Computed values

When Ba2Mo15Se19 (R-3c) is calculated with HSE, the calculated band gap is 0.00 eV. Experiment gives it a band gap of 0 eV (rhombohedral In2Mo15Se19 type, a metal, no gap). We ran r²SCAN on YHfAu₆ (Pmm2) and found that its energy of formation is -0.63 eV/atom. We ran HSE on TaNi₃Se₄ (P4̄3m) and found that its calculated band gap is 1.73 eV. When ScMg6Ag (P-6m2) is calculated with r²SCAN, the volume is 21.8 Å³/atom. We ran HSE on Ca₂MgCrN₄ (Pmn2₁) and found that its calculated least direct gap is 2.67 eV and its calculated band gap with spin-orbit coupling is 2.64 eV. We ran r²SCAN on Y3MgIr2PtZn2 (Amm2) and found that its width of hyperbolic range is 0.00 eV and its mean interband ε2 from 800 to 2500 nm is 42. When Pt₅SiBi (P4/mmm) is calculated with r²SCAN, the calculated band gap with spin-orbit coupling is 0.00 eV. When ScTi₂Cu₄ (I4/mmm) is calculated with r²SCAN, the plasma frequency is 3.81 eV, the rms Fermi velocity is 3.83 ×10⁵ m/s, the resistivity times mean free path is 13.9 ×10⁻¹⁶ Ω m², the lowest plasma frequency is 2.70 eV, the highest plasma frequency is 4.25 eV and the resistivity times mean free path along best axis is 11.5 ×10⁻¹⁶ Ω m².